* α-quartz SiO2(10-10) with 7.6 vicinal silanols per nm², surface O atom (bonded to Si; accepting an H bond from N, accepting an H bond from O; 0.4 Å below the adsorbate-free surface's top heavy atom) beside reacted HNMe2 (turned into C2H8N (with H from the slab, with no bond to the surface)), coverage 0.76 per nm²: r2SCAN ΔSCF on r2SCAN+rVV10 geometries (remark: its lab check passed, but had no case like this; other products may be lower) O 1s core-level binding energy (CLBE, from the surface's pre-adsorption vacuum level, aligned to one measured peak) 536.25 eV, O 1s binding energy shift relative to the substrate peak -1.87 eV, O 1s core-level shift excluding final-state screening, relative to the same line of the substrate -1.53 eV, core-hole screening contribution to the O 1s BE shift relative to the substrate signal -0.34 eV